DFT results

formula  space group  system  method  remark  magnetic moment [Bohr magnetons per atom]  measured
Cu5V  Cmmm, No. 65  -  N12  -  0.4  -
O7Pr2Sc2Sr  I4/mmm, No. 139  -  HSE06  -  0.3  -
Fe6Mn  C2/m, No. 12  +2% axial strain in the [010] direction  HSE06  not the ground state; doubtful: it relaxed to a cell whose proportions differ from the given one's by over 8%  3.2  -
AsMnOSc  P4/nmm, No. 129  parallel (FM) spin order  PBEsol  doubtful  0.4  -
C4CrTa2Zr  R3m, No. 160  -  PBEsol  -  0.2  -
YCo3Ni2  P6/mmm  spins up-up-down  SOGGA  -  0.0  -
AlCu2Ti  Pm-3m, No. 221  -  r²SCAN  -  0.2  -
Fe3CoPtNi  P4mm  -  r²SCAN  -  2.0  -
CoNi4Pd4  I4/mmm, No. 139  -  r²SCAN  -  0.7  -
Pt5Pu  R3m, No. 160  -  PBEsol+SOC  -  0.0  -
Cr3MgSe8V  R3m, No. 160  -  r²SCAN  -  0.7  -
Al4CoIr2Ni  P4mm, No. 99  -  PBEsol+SOC  -  0.1  -
F6FeRb  R-3m, No. 166  120° spiral spin structure  WC  -  0.0  -
Au5Co4In  P4/mmm, No. 123  -  HSE06  doubtful: it relaxed to a cell whose proportions differ from the given one's by over 8%  1.0  -
FeO6RuSr2  C2/m, No. 12  +0.5% axial strain in the [100] direction  BEEF-vdW  doubtful: the result may owe much to the strain of another method's geometry  0.7  -
ZrCo2Ga  Fm-3m  on the lattice of ZrPd2Ga  SOGGA  -  0.3  -
VHf3S4Te4  P3m1  -  r2SCAN+rVV10  -  0.1  -
CuMnZn6  P4/mmm, No. 123  -  LDA  -  0.4  -
cesium manganese tribromide (CsMnBr3)  P63/mmc, No. 194  -  PBEsol+U  not the ground state  1.0  -
K2Li2RhO4  C2/m  -  HSE06  -  0.1  -
ε-triiron carbide  -  (0001) in-plane biaxial strain of -1.5%  PBEsol  -  1.3  unstrained Fe3C (cementite, Pnma): saturation moment per atom 1.2 μB (291 K, average per Fe atom at 18 C)
NbCu2  Fd-3m  -  r²SCAN  -  0.4  -
manganese monosulfide (MnS)  P42/mnm, No. 136  at a pressure of 7.5 GPa  PBEsol  -  0.0  -
Fe3MgO4  Pm-3m, No. 221  parallel (FM) spin order  PBEsol+SOC  -  1.5  -
FeLa2LiO6  R-3, No. 148  -  HISS  not the ground state  0.3  -
O  P42/mnm  at 4 GPa  LDA+SOC  -  1.0  -
C8H20AsLiO4  C2/c, No. 15  -  r2SCAN+D3(BJ)  -  0.1  -
CrFI2  Immm  -  TM  -  0.8  -
Co6TaTi5  Cmmm, No. 65  -  PBEsol  doubtful: two programs disagree under PBEsol  0.4  -
Co4NiSi4V3  Pm, No. 6  -  r²SCAN  doubtful  0.3  -
FePt2Zn  P4/mmm  +2.4% biaxial strain in the (001) plane  BLYP  -  0.9  -
CoIr3  I4/mmm, No. 139  +2% axial strain in the [001] direction  LDA  -  0.0  -